Calculated properties

According to LAK + Landauer transport, Cl at the Σ11 (113)[1$\bar{1}$0] STGB in fcc Ir (Ir-site substitution, solute areal density 1.17 nm⁻²) (remark: the same calculation in r2SCAN missed its lab check on pure metals' clean boundaries; may not be converged) has a RA_doped − RA_clean of 0.067 fΩ m², a resistance–area product (RA) of 0.365 fΩ m², a mean probability of electron backscattering at the interface of 42.2 % and a G/A (Landauer) of 1.157 ×10¹⁵ S/m².
At the LDA + Landauer transport level, Mn substituting for Co at the Σ11 (113)[1$\bar{1}$0] symmetric tilt grain boundary in fluorite CoSi$_2$ (1.07 at/nm² of solute) (remark: the same calculation in r2SCAN missed its lab check on pure metals' clean boundaries; the functionals differ widely on the added resistance; what a magnetic solute adds depends strongly on the functional; the functionals differ on the solute's moment; may not be converged) shows a RA_doped − RA_clean of 0 fΩ m², a resistance–area product (RA) of 1.86 fΩ m², a mean probability of electron backscattering at the interface of 60.2 % and a G/A (Landauer) of 0.3239 ×10¹⁵ S/m².
At the PBEsol + Landauer transport level, titanium on the Ni sublattice at the Σ3 (112)[1$\bar{1}$0] symmetric tilt grain boundary in NiAl with the CsCl structure (1.24 at/nm² of solute) (remark: the same calculation in r2SCAN missed its lab check on pure metals' clean boundaries; may not be converged) shows a RA_doped − RA_clean of 0.338 fΩ m², a resistance–area product (RA) of 0.619 fΩ m², a mean probability of electron backscattering at the interface of 39.4 % and a G/A (Landauer) of 0.6364 ×10¹⁵ S/m².
According to PBEsol + Landauer transport, interstitial O at the (211) twin boundary in θ-CuAl2 (2.71 at/nm² of solute) (remark: the same calculation in r2SCAN missed its lab check on pure metals' clean boundaries; may include another fault beside the boundary; may not be converged) has a RA_doped − RA_clean of 0.086 fΩ m², a resistance–area product (RA) of 0.953 fΩ m², a mean probability of electron backscattering at the interface of 48.5 % and a G/A (Landauer) of 0.5084 ×10¹⁵ S/m².